Relaxed structures from a DFT study of Fe on Ge's site at the 30° Shockley partial in Ge (Fd-3m)

They can include metastable forms and reference structures, such as a clean host or a free molecule. Learned potentials proposed many of the starting structures, and made any amorphous part.

The defect in the dipole's cell (FeGe575, net moment 2 μB), relaxed in r2SCAN:
576
Lattice="21.4749 -19.7064 0.976 20.3655 19.7064 -0.8394 0 0 16.0607" pbc="T T T"
Ge 12.511 9.422 -0.338
Ge 28.774 10.248 -0.276
Ge 17.224 6.146 -0.162
Ge 26.502 6.956 -0.176
Ge 19.523 9.418 -0.153
Ge 26.474 9.408 -0.194
Ge 14.85 10.237 -0.222
Ge 14.871 12.709 -0.206
Ge 17.281 3.687 -0.089
Ge 24.259 3.683 -0.062
Ge 24.194 6.138 -0.128
Ge 19.547 6.959 -0.131
Ge 21.844 10.234 -0.147
Ge 21.848 12.694 -0.122
Ge 17.21 13.52 -0.135
Ge 24.164 13.512 -0.147
Ge 17.265 15.984 -0.062
Ge 24.199 15.97 -0.083
Ge 21.953 2.861 -0.042
Ge 19.607 16.807 -0.034
Ge 19.756 -0.414 0.094
Ge 15.2 0.404 0.077
Ge 22.058 0.405 0.079
Ge 29.244 0.449 0.081
Ge 19.896 -2.87 0.197
Ge 12.934 -0.429 0.155
Ge 12.97 -2.901 0.287
Ge 26.923 -2.849 0.288
Ge 29.327 -6.953 0.429
Ge 10.746 -6.302 0.459
Ge 31.654 -6.099 0.53
Ge 10.739 -3.894 0.457
Ge 31.678 -3.607 0.475
Ge 8.409 -7.025 0.583
Ge 6.136 -2.895 0.697
Ge 34.046 -2.835 0.774
Ge 6.196 -0.409 0.87
Ge 34.017 -0.35 0.983
Ge 3.937 0.427 0.968
Ge 41.258 -0.426 1.112
Ge 38.963 0.419 1.159
Ge 4.228 2.885 1.198
Ge 6.598 3.685 1.278
Ge 6.645 6.153 1.368
Ge 34.53 3.767 1.473
Ge 34.577 6.208 1.529
Ge 8.994 6.937 1.58
Ge 11.343 10.267 1.641
Ge 13.711 6.136 1.747
Ge 29.967 6.999 1.683
Ge 29.946 9.442 1.699
Ge 9.595 -0.653 1.791
Ge 32.313 2.747 1.751
Ge 11.434 2.81 1.752
Ge 13.755 3.669 1.834
Ge 27.676 6.142 1.818
Ge 16.039 6.959 1.828
Ge 16.026 9.425 1.801
Ge 18.355 10.238 1.85
Ge 25.314 10.225 1.82
Ge 25.311 12.676 1.84
Ge 18.463 2.863 1.943
Ge 25.438 2.866 1.945
Ge 27.739 3.684 1.887
Ge 20.716 6.137 1.886
Ge 23.03 6.953 1.878
Ge 23.002 9.409 1.858
Ge 18.368 12.702 1.875
Ge 20.695 13.518 1.894
Ge 23.067 16.805 1.948
Ge 25.576 0.409 2.043
Ge 20.777 3.68 1.951
Ge 20.743 15.978 1.965
Ge 16.292 -0.419 2.137
Ge 23.271 -0.416 2.073
Ge 11.746 0.382 2.134
Ge 18.593 0.408 2.098
Ge 18.756 -16.812 2.181
Ge 21.081 -15.986 2.163
Ge 21.136 -13.524 2.244
Ge 21.077 -3.687 2.214
Ge 16.424 -2.876 2.228
Ge 23.393 -2.871 2.222
Ge 30.463 -0.274 2.208
Ge 16.521 -12.69 2.298
Ge 23.464 -12.705 2.261
Ge 16.524 -10.237 2.329
Ge 23.486 -10.239 2.297
Ge 18.837 -9.419 2.291
Ge 25.818 -9.423 2.346
Ge 18.816 -6.962 2.28
Ge 25.817 -6.951 2.329
Ge 14.174 -6.166 2.346
Ge 21.131 -6.145 2.271
Ge 14.13 -3.71 2.292
Ge 28.135 -3.639 2.331
Ge 28.151 -6.121 2.411
Ge 9.579 -3.01 2.431
Ge 30.478 -2.771 2.432
Ge 30.49 -10.282 2.512
Ge 11.896 -9.462 2.455
Ge 11.882 -7.022 2.478
Ge 32.831 -6.953 2.572
Ge 7.253 -6.22 2.608
Ge 7.274 -3.78 2.649
Fe 32.725 0.538 2.72
Ge 35.171 -6.147 2.756
Ge 35.2 -3.671 2.812
Ge 7.571 0.375 2.795
Ge 37.561 -2.887 2.917
Ge 2.82 -0.428 2.968
Ge 0.534 0.418 3.022
Ge 37.704 -0.413 3.103
Ge 35.39 0.463 3.141
Ge 7.799 2.823 3.268
Ge 35.672 2.922 3.435
Ge 10.175 6.079 3.625
Ge 33.421 7.003 3.56
Ge 10.171 3.582 3.686
Ge 31.136 3.821 3.661
Ge 31.097 6.243 3.689
Ge 12.51 6.937 3.726
Ge 12.512 9.423 3.678
Ge 28.79 10.233 3.734
Ge 26.512 6.962 3.83
Ge 26.479 9.414 3.817
Ge 14.846 10.249 3.791
Ge 14.859 12.727 3.806
Ge 14.952 2.854 3.886
Ge 28.891 2.88 3.906
Ge 17.275 3.678 3.928
Ge 24.263 3.68 3.945
Ge 17.219 6.14 3.853
Ge 24.204 6.137 3.884
Ge 19.542 6.955 3.883
Ge 19.523 9.416 3.86
Ge 21.844 10.234 3.867
Ge 21.856 12.694 3.889
Ge 17.2 13.53 3.878
Ge 24.175 13.513 3.864
Ge 24.221 15.972 3.925
Ge 28.95 0.405 4.035
Ge 21.959 2.862 3.969
Ge 17.245 15.996 3.951
Ge 19.585 16.813 3.979
Ge 19.804 -0.413 4.095
Ge 26.67 -0.411 4.094
Ge 15.078 0.401 4.125
Ge 22.105 0.406 4.077
Ge 22.213 -16.817 4.163
Ge 17.622 -15.978 4.214
Ge 24.553 -15.988 4.189
Ge 17.598 -3.694 4.235
Ge 19.903 -2.87 4.21
Ge 12.768 -0.455 4.232
Ge 17.664 -13.521 4.287
Ge 24.616 -13.526 4.272
Ge 19.98 -12.701 4.261
Ge 26.956 -12.716 4.34
Ge 19.993 -10.242 4.295
Ge 15.365 -9.425 4.348
Ge 22.313 -9.426 4.3
Ge 15.346 -6.973 4.341
Ge 22.297 -6.967 4.288
Ge 24.619 -6.153 4.319
Ge 17.652 -6.15 4.289
Ge 24.573 -3.695 4.253
Ge 12.972 -2.903 4.308
Ge 26.889 -2.861 4.293
Ge 13.065 -10.269 4.43
Ge 26.984 -10.246 4.368
Ge 29.333 -6.95 4.446
Ge 29.323 -9.434 4.49
Ge 10.699 -6.174 4.482
Ge 10.683 -3.71 4.488
Ge 31.679 -3.614 4.49
Ge 8.406 -7.024 4.598
Ge 31.67 -6.104 4.55
Ge 6.181 -2.928 4.701
Ge 34.05 -2.843 4.836
Ge 6.394 -0.46 4.816
Ge 4.091 0.407 4.929
Ge 41.158 -0.416 5.123
Ge 32.142 0.644 5.098
Ge 34.33 -0.393 5.215
Ge 38.847 0.425 5.174
Ge 4.251 2.876 5.199
Ge 6.612 3.678 5.272
Ge 6.655 6.149 5.371
Ge 34.56 3.777 5.48
Ge 34.578 6.213 5.548
Ge 9 6.937 5.59
Ge 32.259 3.005 5.656
Ge 29.96 7.001 5.734
Ge 29.945 9.442 5.734
Ge 11.345 10.267 5.659
Ge 11.405 2.792 5.783
Ge 13.702 6.123 5.767
Ge 27.665 6.156 5.84
Ge 16.033 6.952 5.841
Ge 16.023 9.421 5.809
Ge 25.314 10.221 5.835
Ge 13.74 3.651 5.854
Ge 27.709 3.702 5.893
Ge 20.719 6.137 5.897
Ge 23.032 6.952 5.888
Ge 23.002 9.407 5.87
Ge 18.354 10.236 5.86
Ge 18.371 12.7 5.879
Ge 25.306 12.671 5.86
Ge 20.699 13.519 5.9
Ge 23.076 16.808 5.949
Ge 18.469 2.863 5.954
Ge 25.419 2.866 5.969
Ge 20.78 3.68 5.963
Ge 20.75 15.98 5.964
Ge 16.329 -0.421 6.103
Ge 23.238 -0.417 6.121
Ge 30.17 -0.395 6.053
Ge 18.621 0.408 6.08
Ge 25.53 0.41 6.099
Ge 18.735 -16.816 6.204
Ge 21.066 -15.989 6.185
Ge 21.072 -3.69 6.232
Ge 16.429 -2.877 6.234
Ge 23.385 -2.872 6.239
Ge 21.125 -13.528 6.261
Ge 16.521 -12.686 6.311
Ge 23.452 -12.706 6.279
Ge 16.524 -10.235 6.345
Ge 23.477 -10.244 6.312
Ge 18.836 -9.418 6.308
Ge 18.813 -6.963 6.3
Ge 25.802 -6.967 6.343
Ge 21.127 -6.147 6.289
Ge 14.136 -3.714 6.312
Ge 28.095 -3.675 6.343
Ge 11.578 0.356 6.258
Ge 11.895 -9.466 6.442
Ge 25.808 -9.431 6.363
Ge 11.885 -7.028 6.441
Ge 14.178 -6.169 6.353
Ge 28.131 -6.144 6.423
Ge 30.424 -2.827 6.424
Ge 30.492 -10.282 6.526
Ge 32.835 -6.953 6.596
Ge 7.247 -6.226 6.629
Ge 9.548 -3 6.578
Ge 7.253 -3.788 6.697
Ge 35.175 -6.147 6.787
Ge 35.212 -3.67 6.866
Ge 2.869 -0.421 6.909
Ge 7.392 0.412 6.915
Ge 37.573 -2.879 6.951
Ge 0.573 0.418 6.968
Ge 37.714 -0.408 7.202
Ge 9.529 -0.648 7.251
Ge 35.414 0.471 7.312
Ge 7.763 2.845 7.3
Ge 35.647 2.93 7.469
Ge 10.166 6.084 7.643
Ge 33.425 7.017 7.582
Ge 10.153 3.59 7.706
Ge 31.142 3.733 7.729
Ge 31.126 6.185 7.72
Ge 12.505 6.936 7.742
Ge 12.514 9.419 7.693
Ge 28.774 10.247 7.749
Ge 26.473 9.411 7.835
Ge 14.851 10.238 7.804
Ge 14.876 12.71 7.818
Ge 14.969 2.853 7.899
Ge 28.864 2.898 7.906
Ge 17.284 3.685 7.94
Ge 17.227 6.144 7.865
Ge 24.192 6.138 7.902
Ge 19.549 6.958 7.897
Ge 26.498 6.961 7.852
Ge 19.525 9.418 7.873
Ge 21.845 10.233 7.881
Ge 21.849 12.693 7.903
Ge 17.216 13.519 7.889
Ge 24.165 13.512 7.879
Ge 24.2 15.97 7.941
Ge 29.023 0.447 8.046
Ge 21.948 2.86 7.989
Ge 24.25 3.684 7.967
Ge 17.275 15.981 7.961
Ge 19.615 16.808 7.99
Ge 19.756 -0.416 8.125
Ge 26.734 -0.412 8.106
Ge 15.205 0.404 8.109
Ge 22.056 0.404 8.109
Ge 22.225 -16.819 8.167
Ge 17.607 -15.978 8.238
Ge 24.566 -15.992 8.19
Ge 19.895 -2.871 8.227
Ge 12.938 -0.43 8.187
Ge 17.656 -13.52 8.306
Ge 24.621 -13.53 8.279
Ge 19.976 -12.703 8.278
Ge 26.962 -12.726 8.349
Ge 19.993 -10.243 8.311
Ge 22.313 -9.426 8.317
Ge 22.298 -6.966 8.304
Ge 24.62 -6.151 8.334
Ge 17.642 -6.148 8.306
Ge 17.591 -3.691 8.252
Ge 24.569 -3.69 8.269
Ge 12.971 -2.901 8.317
Ge 26.889 -2.866 8.313
Ge 26.985 -10.253 8.381
Ge 13.049 -10.243 8.449
Ge 15.36 -9.426 8.365
Ge 15.335 -6.975 8.359
Ge 29.322 -9.437 8.505
Ge 29.326 -6.953 8.461
Ge 10.747 -6.302 8.489
Ge 10.74 -3.895 8.487
Ge 31.662 -3.602 8.509
Ge 8.41 -7.026 8.611
Ge 31.661 -6.097 8.563
Ge 6.137 -2.897 8.723
Ge 34.034 -2.828 8.879
Ge 6.194 -0.41 8.889
Ge 3.935 0.428 8.982
Ge 41.286 -0.425 9.115
Ge 39.002 0.42 9.163
Ge 4.228 2.885 9.224
Ge 34.239 -0.374 9.332
Ge 6.598 3.685 9.306
Ge 6.645 6.153 9.397
Ge 34.558 3.775 9.526
Ge 34.58 6.213 9.569
Ge 8.995 6.937 9.61
Ge 29.953 7.024 9.724
Ge 29.94 9.459 9.736
Ge 11.345 10.266 9.671
Ge 9.592 -0.652 9.819
Ge 11.434 2.81 9.782
Ge 32.254 3.008 9.768
Ge 13.712 6.134 9.777
Ge 16.029 9.419 9.824
Ge 13.756 3.668 9.864
Ge 27.714 3.703 9.922
Ge 20.717 6.138 9.918
Ge 27.666 6.157 9.853
Ge 16.041 6.956 9.854
Ge 23.031 6.954 9.911
Ge 23.002 9.409 9.888
Ge 18.358 10.235 9.877
Ge 25.315 10.226 9.852
Ge 18.374 12.697 9.9
Ge 25.31 12.677 9.871
Ge 20.7 13.516 9.921
Ge 18.466 2.863 9.976
Ge 25.421 2.868 9.98
Ge 20.779 3.68 9.986
Ge 20.752 15.975 9.99
Ge 23.074 16.805 9.975
Ge 23.252 -0.416 10.118
Ge 30.087 -0.392 10.111
Ge 18.601 0.409 10.134
Ge 25.546 0.411 10.095
Ge 18.762 -16.815 10.211
Ge 21.083 -15.985 10.192
Ge 21.073 -3.689 10.247
Ge 16.297 -0.418 10.171
Ge 11.744 0.382 10.164
Ge 21.136 -13.526 10.273
Ge 16.523 -12.685 10.333
Ge 23.462 -12.709 10.291
Ge 23.48 -10.246 10.326
Ge 18.836 -9.418 10.322
Ge 18.815 -6.963 10.311
Ge 21.127 -6.146 10.303
Ge 14.132 -3.708 10.323
Ge 16.426 -2.875 10.259
Ge 23.385 -2.872 10.257
Ge 16.525 -10.234 10.361
Ge 25.809 -9.433 10.376
Ge 25.799 -6.969 10.358
Ge 14.174 -6.163 10.377
Ge 28.128 -6.147 10.441
Ge 28.086 -3.681 10.363
Ge 30.407 -2.824 10.447
Ge 32.24 0.647 10.396
Ge 30.491 -10.282 10.542
Ge 11.895 -9.457 10.489
Ge 11.882 -7.019 10.51
Ge 9.578 -3.009 10.46
Ge 32.841 -6.954 10.603
Ge 7.254 -6.221 10.639
Ge 7.272 -3.78 10.679
Ge 35.19 -6.166 10.792
Ge 7.563 0.374 10.822
Ge 35.238 -3.698 10.862
Ge 37.606 -2.896 10.952
Ge 2.835 -0.429 10.988
Ge 0.555 0.418 11.039
Ge 37.895 -0.436 11.162
Ge 35.641 0.406 11.237
Ge 7.796 2.821 11.298
Ge 35.701 2.888 11.47
Ge 33.431 7.013 11.601
Ge 10.169 3.58 11.715
Ge 10.173 6.078 11.654
Ge 31.095 6.291 11.736
Ge 12.513 9.419 11.708
Ge 31.11 3.884 11.752
Ge 12.509 6.934 11.756
Ge 14.852 10.231 11.819
Ge 28.789 10.238 11.776
Ge 14.875 12.7 11.833
Ge 14.952 2.854 11.917
Ge 28.88 2.893 11.926
Ge 17.219 6.14 11.884
Ge 24.204 6.139 11.92
Ge 19.542 6.956 11.915
Ge 26.51 6.966 11.871
Ge 19.523 9.417 11.891
Ge 26.479 9.418 11.852
Ge 21.844 10.234 11.898
Ge 21.855 12.695 11.92
Ge 17.213 13.513 11.909
Ge 24.175 13.513 11.896
Ge 21.962 2.863 12.007
Ge 17.275 3.679 11.959
Ge 24.267 3.682 11.989
Ge 17.271 15.974 11.983
Ge 24.22 15.973 11.957
Ge 19.606 16.806 12.011
Ge 19.81 -0.41 12.138
Ge 26.662 -0.41 12.149
Ge 22.114 0.409 12.13
Ge 28.929 0.423 12.103
Ge 22.219 -16.817 12.189
Ge 17.635 -15.977 12.244
Ge 24.558 -15.988 12.217
Ge 19.905 -2.867 12.244
Ge 15.077 0.401 12.155
Ge 17.671 -13.52 12.318
Ge 24.619 -13.526 12.301
Ge 19.986 -12.7 12.291
Ge 19.995 -10.241 12.325
Ge 22.315 -9.425 12.331
Ge 22.296 -6.965 12.319
Ge 17.654 -6.146 12.321
Ge 17.6 -3.692 12.267
Ge 24.569 -3.693 12.287
Ge 12.971 -2.902 12.339
Ge 26.885 -2.862 12.334
Ge 12.767 -0.454 12.262
Ge 26.958 -12.716 12.37
Ge 26.986 -10.245 12.398
Ge 15.368 -9.419 12.379
Ge 15.348 -6.969 12.372
Ge 24.618 -6.152 12.35
Ge 13.069 -10.261 12.463
Ge 29.325 -9.433 12.52
Ge 29.336 -6.948 12.474
Ge 10.698 -6.17 12.513
Ge 10.681 -3.707 12.518
Ge 31.69 -3.599 12.514
Ge 8.404 -7.02 12.634
Ge 31.674 -6.094 12.57
Ge 6.18 -2.928 12.732
Ge 6.389 -0.46 12.849
Ge 34.086 -2.856 12.867
Ge 4.085 0.406 12.965
Ge 32.339 0.635 12.967
Ge 34.49 -0.422 13.224
Ge 41.243 -0.428 13.167
Ge 38.968 0.418 13.222
Ge 4.25 2.875 13.231
Ge 6.612 3.677 13.303
Ge 6.654 6.148 13.402
Ge 34.594 3.769 13.507
Ge 34.596 6.209 13.579
Ge 9 6.936 13.62
Ge 32.3 2.986 13.661
Ge 11.343 10.268 13.686
Ge 11.403 2.792 13.813
Ge 13.7 6.123 13.797
Ge 29.968 7.002 13.793
Ge 16.024 9.417 13.844
Ge 29.948 9.444 13.777
Ge 13.737 3.651 13.885
Ge 27.734 3.698 13.941
Ge 20.717 6.139 13.93
Ge 27.672 6.153 13.876
Ge 16.033 6.95 13.874
Ge 23.03 6.954 13.922
Ge 23 9.409 13.903
Ge 18.355 10.233 13.895
Ge 25.312 10.222 13.869
Ge 18.373 12.696 13.918
Ge 25.305 12.673 13.894
Ge 20.7 13.516 13.936
Ge 30.312 -0.351 14.031
Ge 18.468 2.865 13.987
Ge 25.439 2.866 14.007
Ge 20.78 3.682 13.997
Ge 20.753 15.977 14.004
Ge 23.079 16.808 13.985
Ge 16.327 -0.42 14.135
Ge 18.618 0.41 14.114
Ge 18.757 -16.815 14.233
Ge 21.08 -15.984 14.213
Ge 23.272 -0.411 14.174
Ge 25.581 0.413 14.176
Ge 21.134 -13.523 14.291
Ge 16.533 -12.681 14.341
Ge 23.46 -12.701 14.309
Ge 23.483 -10.238 14.342
Ge 18.841 -9.414 14.339
Ge 18.817 -6.959 14.331
Ge 21.132 -6.142 14.321
Ge 14.136 -3.712 14.343
Ge 21.078 -3.684 14.265
Ge 16.429 -2.876 14.265
Ge 23.393 -2.868 14.277
Ge 11.574 0.356 14.287
Ge 16.53 -10.23 14.375
Ge 25.814 -9.424 14.393
Ge 25.811 -6.957 14.372
Ge 14.179 -6.166 14.384
Ge 28.119 -3.657 14.373
Ge 30.453 -2.801 14.45
Ge 11.896 -9.46 14.473
Ge 11.885 -7.023 14.471
Ge 28.143 -6.131 14.451
Ge 30.492 -10.282 14.556
Ge 32.834 -6.951 14.622
Ge 9.546 -2.999 14.61
Ge 7.245 -6.223 14.664
Ge 7.25 -3.786 14.731
Ge 35.186 -6.181 14.807
Ge 35.234 -3.72 14.876
Ge 7.387 0.412 14.95
Ge 37.589 -2.898 14.969
Ge 2.878 -0.423 14.961
Ge 0.586 0.415 15.032
Ge 37.802 -0.432 15.205
Ge 9.526 -0.647 15.284
Ge 35.525 0.431 15.301
Ge 7.761 2.845 15.332
Ge 35.668 2.905 15.499
Ge 33.435 7.019 15.606
Ge 10.152 3.589 15.737
Ge 10.165 6.084 15.674
Ge 31.229 3.661 15.803
Ge 31.158 6.137 15.752
Ge 12.504 6.937 15.773
Ge 14.966 2.854 15.929
Ge 28.923 2.884 15.939
Ge 22.229 -16.818 16.202
Ge 24.568 -15.992 16.224
Ge 26.88 -0.39 16.164
Ge 17.616 -15.978 16.261
Ge 17.665 -13.519 16.335
Ge 24.623 -13.529 16.311
Ge 19.983 -12.699 16.308
Ge 19.999 -10.239 16.341
Ge 22.32 -9.419 16.347
Ge 22.309 -6.957 16.334
Ge 17.643 -6.147 16.336
Ge 17.591 -3.69 16.283
Ge 24.593 -3.675 16.301
Ge 26.963 -12.725 16.381
Ge 26.986 -10.252 16.411
Ge 15.363 -9.426 16.394
Ge 15.336 -6.974 16.389
Ge 24.635 -6.139 16.365
Ge 13.052 -10.241 16.475
Ge 29.321 -9.438 16.535
